* model SiOCH: methylated a-SiO2, 2.8 Si-CH3 nm⁻², 1.4 OH nm⁻², reaction O-H* + HfCp2Me2 → O-Hf(C5H5)Me2* + CpH (HfCp2Me2 = bis(cyclopentadienyl)dimethylhafnium), lateral cell area 1.45 nm², under 10 Pa of gas: transition-state theory on HSE06-D3(BJ)//r2SCAN+rVV10 (remark: r2SCAN+rVV10 missed its lab check on sticking probabilities; one patch of a glass that a learned potential made; the slab may have a lower form; with estimated vibrations) log10 of the rate constant of the reaction from the adsorbed state in s⁻¹ (250 °C) -0.1
* a-Al2O3 (7.2 OH/nm²), reaction C3H9Si* + H2 → C3H10Si + H* at a full inhibitor layer of chlorotrimethylsilane (bound by SiMe3Cl + H* → SiC3H9* + HCl; 2.7 per nm²), lateral cell area 1.11 nm², under 10 Pa of gas: transition-state theory on optB88-vdW//r2SCAN+rVV10 (remark: r2SCAN+rVV10 missed its lab check on layers' densities and losses; one patch of a glass that a learned potential made; the slab has a lower form; with estimated vibrations) log10 of the rate constant of the reaction from the adsorbed state in s⁻¹ (250 °C) -11.8
* amorphous Si3N4 with 4.3 NH2 and 4.3 NH per nm², reaction N-[C3H7Cl2Si]* + MoO2Cl2 → N-MoOCl2(O[C3H7Cl2Si])* at a full inhibitor layer of trichloro(propyl)silane (bound by Si(nPr)Cl3 + H* → SiC3H7Cl2* + HCl; 2.6 per nm²), 1.16 nm² cell, gas at 10 Pa: transition-state theory on optB88-vdW//r2SCAN+rVV10 (remark: not checked against measurements; its edge-sharing tetrahedra may be unusually reactive; one patch of a glass that a learned potential made; the slab has a lower form; the top may be a constrained point on the way into the layer; with estimated vibrations) log10 of the rate constant of the reaction from the adsorbed state in s⁻¹ (400 °C) -5.5
* a-HfO2 (6.7 OH/nm²), reaction Hf(NMe2)4 → HfC8H24N4(H)* (in which the surface's O-H bond parts, with what it took from the surface in brackets; Hf(NMe2)4 = tetrakis(dimethylamido)hafnium) at a full inhibitor layer of hexamethyldisilazane (bound by SiMe3(NHSiMe3) + H* → SiC3H9* + SiC3H11N; 2.5 per nm²), less one molecule per cell,, lateral cell area 1.19 nm², under 10 Pa of gas: transition-state theory on optB88-vdW//r2SCAN+rVV10 (remark: not checked against measurements; one patch of a glass that a learned potential made; with estimated vibrations) log10 of the rate constant of the reaction from the adsorbed state in s⁻¹ (250 °C) 8.0
* clean tungsten (110) surface, reaction toluidine → C7H8N* + H* (by N-H scission; toluidine = p-toluidine), lateral cell area 1.13 nm², under 10 Pa of gas: transition-state theory on rev-vdW-DF2//r2SCAN+rVV10 (remark: this method missed its lab check on sticking probabilities; with estimated vibrations) log10 of the rate constant of the reaction from the adsorbed state in s⁻¹ (250 °C) 5.5